First-principles data

At the LDA on r2SCAN+rVV10 geometries level, a slab model of the monoclinic HfO2 (111) surface (P21/c, free-standing, 6 cation layers) (bare, doped with 2 Gd for Hf and 1 O vacancy per 49 Å² cell, dopants in the second cation layer) (remark: not checked against measurements) shows a solution energy relative to bixbyite Gd2O3 and monoclinic HfO2 of 0.104 eV per Gd and a change in the vacuum level difference across the slab relative to the undoped slab (surface closer to the dopants minus surface farther away) of -0.74 eV. According to r2SCAN, a periodically ordered alloy containing 1 Sb_P per 8 P lattice sites in InP (indium(III) phosphide) in F-43m (neutral In8P7Sb cell of symmetry F-43m, in tension along [111], other stresses relaxed) has a bond distance r_In–P (bond with the largest elongation, ε_tensile = 12.5%) of 2.877 Å, a bond distance r_In–P (bond with the largest elongation, ε_tensile = 15%) of 2.996 Å, a bond distance r_In–P (bond with the largest elongation, ε_tensile = 17.5%) of 3.148 Å and a bond distance r_In–P (bond with the largest elongation, ε_tensile = 20%) of 3.745 Å. According to DD-r2SCAN, the C_Si-K_i complex in quartz (silicon dioxide) in P3_221 (in its lowest form at each charge) (remark: depends on the cell's size; not checked against measurements) has a charge-state +1 relaxation volume, Fermi level pinned to the valence band edge of -7.3 Å3, a relaxation volume (charge state +1, electron reservoir at the CBM) of 13.4 Å3, a strain derivative of the defect formation energy, dE_f/dε, for biaxial tension in the (001) plane, q = +1, E_F at the VBM of -10 meV/%, a strain derivative of the defect formation energy for uniaxial stress along [100] (tensile strain positive), charge state +1, E_F at the VBM, minimum over defect orientations of -55 meV/% and a maximum strain derivative of the defect formation energy over orientations, uniaxial tension along [100], charge state +1, Fermi level at the VBM of 35 meV/%. According to PBEsol on r2SCAN+rVV10 geometries, a slab model of the monoclinic Hf0.5Zr0.5O2 (001) surface (P21/c, free-standing, 6 cation layers) (Hf and Zr in alternate planes, 2×1 cell, bare, doped with 2 N for O and 1 O vacancy per 53 Å² cell, dopants in the second cation layer at the face with the lower vacuum level before doping) (remark: not checked against measurements) has a ΔE_sol (reactant NH3, product H2O) of 2.891 eV per N and a change in vacuum level difference upon doping (initially higher-E_vac face minus initially lower-E_vac face) of -0.13 eV. At the HSE06+rVV10 on r2SCAN+rVV10 geometries level, one Sc atom on a free-standing 1H-WS2 sheet missing one complete WS_6 trigonal prism (remark: not checked against measurements; the empty opening is metastable; assumes that the spin changes freely; leaving the opening costs more) shows a through-plane migration barrier across the sheet from the landing site of 0.03 eV. At the r2SCAN level, Re substituting for Ru in amorphous Ru80P20 (mean over sites) (remark: not checked against measurements; a learned potential made the glass; sites were chosen for an easy hop of the host's atom) shows a binding energy of the solute–V_Ru pair at neighbouring sites (positive = bound) of -0.05 eV and a barrier to jump into a neighbouring Ru vacancy of 1.16 eV. At the rev-vdW-DF2 level, the reaction Al(C2H5)3Cl* → Al(C2H5)3* + Cl* on Al-terminated D023-ZrAl3(110) (remark: this method missed its lab check; only an estimate, as no saddle converged; further bonds break past the saddle) shows a forward activation barrier from the adsorbed reactant of 0.31 eV. According to harmonic transition-state theory on r2SCAN+rVV10//rev-vdW-DF2, the reaction Rh(EtCp)(cod)* → Rh(cyclo[C(CHCH3)CHCHCHCH])(cod)* + H* on Rh(111) precovered with 10.2 H per nm² (1.57 nm² cell, cod: 1,5-cyclooctadiene) (remark: the same calculation in rev-vdW-DF2 missed its lab check on clean surfaces' barriers; any barrier to entering the layer is left out; the slab's lower magnetic state isn't used; may be too fast, as any rise to the separated fragments isn't counted) has a decadic logarithm of the reactive sticking coefficient at 300 °C in the absence of blocking by the layer of 0.0. At the rev-vdW-DF2 level, a 2-atom Ni cluster on Si(111), with one CH3 on each top Si atom (lowest form found, unreacted with the surface) (remark: the same calculation in r2SCAN+rVV10 missed its lab check; an atom lies within the surface; may include a change of the surface itself; the lowest form lies wholly beneath the top layer; a much lower form may have been missed; the program warned about an electronic state; the flat form isn't level) shows an E_b/n relative to isolated gas-phase atoms (positive = bound) of 4.11 eV. According to HISS, an O vacancy near the interface of an amorphous Al2O3 layer on a MoS2 monolayer (6.2 Å into the amorphous Al2O3 from interface 1, at a site bonded to 3 Al) (remark: one site in one model; one charge is only metastable; a nearby site is lower; a lower state of another sort isn't counted; includes a wider rearrangement of the stack; not converged with the cell's size; a lower structure may be missing; the same calculation in HSE06 missed its lab check) has a trap level E_t(+2/+1) measured from E_V of the MoS2 monolayer of 3.69 eV and a trap level E_t(+2/0) measured from E_V of the MoS2 monolayer of 3.24 eV. At the HSE06 on r2SCAN geometries level, a Ga atom (bonded to 4 O; 3.32 Å from the defect) at interstitial H (charge +1; as a hydroxyl; nearest metals Ga at 2.5 Å, Zn at 2.6 Å, Zn at 2.8 Å, In at 2.9 Å and In at 2.9 Å) in amorphous In-Ga-Zn oxide (In:Ga:Zn = 2:3:1) (remark: such values missed their lab check; a learned potential made the glass) shows a ⁷¹Ga quadrupole coupling C_Q (eQV_zz/h) of -1.6 MHz. According to RPBE//rev-vdW-DF2, Sc(Me-amd)3 adsorbed on Al/Sc-terminated Al3Sc(111) precovered with 6.9 H per nm² (2.03 nm² cell, Me-amd: N,N'-dimethylacetamidinate) (remark: the same calculation in rev-vdW-DF2 missed its lab check on clean surfaces; the search may have missed a lower arrangement of the layer) has an adsorption energy E_ads (negative = bound) of 1.09 eV. According to r2SCAN+rVV10, a Si atom (in Cl5Si2; bonded to 2 Cl and Si, and to F of the surface) of reacted Si2Cl6 (split into Cl5FSi2 (with F from the slab, on Hf) and Cl (on Hf)) on amorphous HfO2 with a surface fluorine density of 6.7 nm⁻² (coverage 0.84 per nm²) (remark: one small patch, and a learned potential made the glass; the surface is metastable, as it has a lower form; other products may be lower) has a minimum Si–Cl bond length of 2.00 Å, a longest Si–Cl bond length of 2.07 Å, an interatomic distance between bonded Si atoms of 2.34 Å, a d(Si–F_surf) of 1.60 Å and a height z (z = 0 at the top heavy atom of the adsorbate-free surface) of -0.4 Å. At the r2SCAN on HSE06 geometries level, the Ge_La-N_O complex in hexagonal lanthana in P-3m1 (charge +1, spin 1/2, on the O site with 4 La at a mean 2.39 Å, about C1 symmetry, nucleus: La with 7 O at 2.34 to 2.88 Å and 1 N at 3.04 Å, 3.04 Å from the atom with the most spin) (remark: this charge is never the stable one) shows a net unpaired spin inside the atomic Voronoi polyhedron of -0.004 electrons. According to r2SCAN with semicore states, an O atom (bonded to 3 Ga at 1.82 to 2.04 Å) in amorphous oxide of Ga and Zn in the atomic ratio 5:1 (defect-free, quenched sample 7) (remark: such values missed their lab check; a learned potential made the glass) has a ¹⁷O C_Q of 4.95 MHz. According to HSE06, Zr_ad on free-standing ML h-BN (remark: the conduction band edge is a weakly bound state; such values missed their lab check) has an E_CBM - E(+/2+) of 6.75 eV and an E_CBM - E(0/+) of 3.14 eV. At the HISS level, vanadium at the Zn position in sphalerite (zinc sulphide) (net spin 2 μB at charge +1 and 3 μB at charge 0) (remark: such values missed their lab check) shows a Franck–Condon shift d_FC in charge state +1, from the geometry of charge state 0 of 0.55 eV, a Huang–Rhys factor in charge state +1, starting from the geometry of charge state 0 of 19, an effective phonon energy at charge +1, +1/0 configuration coordinate of 27 meV, a Franck–Condon shift d_FC in charge state 0, from the geometry of charge state +1 of 0.55 eV, a Huang–Rhys factor in charge state 0, starting from the geometry of charge state +1 of 20 and an effective phonon energy at charge 0, +1/0 configuration coordinate of 26 meV. At the rev-vdW-DF2 level, SiHCl3 on nickel-terminated δ-Ni2Si(100) (axes b < a < c) with a pre-existing CO coverage of 5.7 per nm² (1.05 nm² cell) (remark: this method missed its lab check on clean surfaces; the layer rearranges into a higher form than its reference, and a lower one may exist; it may split as it lands; an adsorbed state may be short-lived) shows an adsorption energy penalty vs. the clean surface (positive = weaker binding) of 0.97 eV. At the HSE06 level, the Al_Mg-B_Mg complex in rocksalt magnesia (in its lowest form at each charge) (remark: the supercell may bias an open shell's anisotropy; not checked against measurements) shows a biaxial strain coefficient of the defect formation energy ((001) plane, tensile positive), lowest value over all orientations, charge state +1, Fermi energy at the valence-band edge of 24 meV/%, a max. slope of formation energy vs. (001) biaxial tensile strain across orientational variants of the defect, q = +1, E_F = VBM of 43 meV/%, a strain derivative of the defect formation energy for uniaxial stress along [110] (tensile strain positive), charge state +1, E_F at the VBM, minimum over defect orientations of -32 meV/% and a maximum strain derivative of the defect formation energy over orientations, uniaxial tension along [110], charge state +1, Fermi level at the VBM of 73 meV/%. According to r2SCAN, an O atom (bonded to 3 Ga; 2.37 Å from the defect) at an O vacancy with one H 2.3 Å away (charge -1; as H on metal; the missing O was bonded to 2 Ga and 1 Zn; the metals nearest to the vacant site are Zn at 1.2 Å, Ga at 1.7 Å, Ga at 2.5 Å, Ga at 3.0 Å and Ga at 3.1 Å) in amorphous Ga-Zn oxide (Ga:Zn = 2:1) (remark: such values missed their lab check; a learned potential made the glass; metals trap two of the electrons) has a ¹⁷O C_Q of 6.13 MHz and an electric-field-gradient (EFG) asymmetry η of 0.48. According to HSE06, the point defect Sn_Zr in m-zirconium dioxide (net spin 1 μB at charge -1 and 0 μB at charge -2) (remark: one charge is never the lowest (negative U); such barriers missed their lab check, and real ones can be far lower) has an E_b,n (classical, CC diagram, q = -1 before capture) of 0.01 eV and an E_b (Marcus), electron capture, q = -1 of 0.00 eV. According to HSE06, a near-interfacial Al atom occupying one Si site in a stack of SiO2 on the polar planes of 4H-SiC (0.6 Å into the 4H-SiC from interface 1, the Si face, (0001), of 4H-SiC against SiO2, at a site bonded to 3 C + 1 O) (remark: one site in one model) has a net spin polarization N↑ − N↓ in charge state 0 of 1 μ_B, a minimum bond length at the Al atom (Al–O bond), charge state 0 of 1.738 Å, a q_IAO(Al), charge state 0 of 0.98 e and a largest Hirshfeld atomic magnetic moment, on C, in charge state 0 of 0.29 μ_B. According to HSE06//r2SCAN+rVV10, the reaction 1/2 O2(g) → O(surface) on clean Si0.5Ge0.5(100)-p(2×2) with asymmetric dimers after uptake of 13.1 O/nm² (1.23 nm² cell) (remark: r2SCAN+rVV10 missed its lab check on metals; a rebuilt layer, which a real surface needn't reach; one random arrangement of the alloy) has a ΔE_r averaged over coverage from 0 to this value of -4.02 eV and a mean ΔE_rxn from 9.8 nm⁻² up to this coverage of -4.04 eV. At the ωB97M-V/SMD//B3LYP-D4 level, the first transition state in the aqueous cleavage of the Si-O bond of Si(OH)3-OGe(OH)3 (a cluster model of SiGe's oxide) by F⁻ with NH4⁺ (3 further explicit waters, etchant at 1 mol/L, its parts already together, associative path; at this point: Si-F forms) shows a WBI of the Si–O bond to the leaving group of 0.70, a partial charge on the central Si from IAO population analysis of 1.90 e, an IAO partial charge of the leaving oxygen atom of -0.98 e and a Wiberg bond index (WBI) for the incipient Si–F bond of 0.23. At the r2SCAN level, WNi4 in I4/m (remark: not checked against measurements) shows a ballistic conductance per unit area across the (001) plane of 0.754 ×10¹⁵ S/m², a ballistic conductance per unit area across the (100) plane of 0.543 ×10¹⁵ S/m², a ballistic conductance per unit area across the (110) plane of 0.545 ×10¹⁵ S/m², a ballistic conductance per unit area across the (101) plane of 0.700 ×10¹⁵ S/m², a ballistic conductance per unit area across the (111) plane of 0.675 ×10¹⁵ S/m² and a ballistic conductance per area, mean over all planes of 0.618 ×10¹⁵ S/m². At the r2SCAN level, cleavage on the (110) plane of CuBe in Pm-3m (cut between atomic planes 1.89 Å apart, with Cu and Be outermost on both sides) shows a broken-bond density of 79.2 per nm² and a longitudinal stiffness coefficient C_nnnn along the plane normal n of 309 GPa. According to r2SCAN+rVV10, a single S adatom on monolayer 1T-PtSe2 (remark: not checked against measurements) has an adatom adsorption energy, E_ads = E(slab+atom) − E(slab) − E(atom) of -2.076 eV. At the PBEsol level, Cr on Al's site in zinc-blende AlP in F-43m (charge +1, 2 unpaired electrons) shows an onsite force constant Φ_ii of the chromium atom along any direction of 13.6 eV/Å². According to HSE06 band edges on the r2SCAN+rVV10 line-up, the Mo(110)/w-Al0.67Sc0.33N(0001)/Mo(110) capacitor in short circuit (8 cation planes thick, ordered alloy with zigzag chains of the rarer cation, bcc Mo strained to fit the film, single domain, with Y in place of all the outermost cations at its top interface, polarized away from the top interface) (remark: this method missed its lab check; carriers spilled into the film in r2SCAN+rVV10, so barriers and fields reflect a pinned band edge, not the interface) has an electron Schottky barrier height with polarization pointing away from the interface of -0.10 eV, an electron barrier height for polarization directed toward the interface of 1.92 eV, a hole SBH at the interface on the tail side of the polarization vector of 4.41 eV and a hole Schottky barrier height with polarization pointing toward the interface of 2.39 eV. According to HSE06 on r2SCAN geometries, a Zn atom (bonded to 4 O; 3.81 Å from the defect) at an O vacancy holding one H (charge +1; as H on metal; the missing O was bonded to 1 In and 3 Zn; nearest metals In at 1.8 Å, Zn at 2.1 Å, Zn at 2.3 Å, Zn at 3.1 Å and Zn at 3.3 Å) in amorphous oxide of In and Zn in the atomic ratio 1:1 (remark: such values missed their lab check; a learned potential made the glass; includes a lasting rearrangement of the glass) has a C_Q(⁶⁷Zn) of -13.9 MHz. At the r2SCAN with a full core hole level, an O atom (neighbours Zn at 1.97 Å (which has 4 O), In at 2.09 Å (5 O), In at 2.17 Å (6 O), In at 2.28 Å (5 O)) in amorphous oxide of In and Zn in the atomic ratio 1:2 (defect-free, quenched sample 6, 1 eV broadening, energy scale calibrated to ZnO's measured peak) (remark: not checked against measurements; a learned potential made the glass) shows an oxygen K-edge photoabsorption cross section at peak 1 of 2 of 0.73 Mb and an O K-edge absorption cross section at the 2nd of 2 peaks of 1.14 Mb. At the r2SCAN level, a Zn atom (bonded to 4 O; 3.84 Å from the defect) at two interstitial H from a split H2 (charge 0; as one H on metal and a hydroxyl; the metals nearest to either H are Zn at 1.7 Å, Zn at 1.8 Å, In at 2.7 Å, Zn at 2.7 Å and Zn at 2.7 Å) in amorphous mixed oxide of indium, gallium and zinc in the atomic proportions 5:1:6 (remark: not checked against measurements; a learned potential made the glass; with the core hole its sign may differ) shows a Zn 1s binding energy shift in the initial-state approximation, relative to the Zn mean in the pristine film of -0.01 eV and an initial-state ΔBE(Zn 1s) vs. the same atom without the defect of 0.14 eV.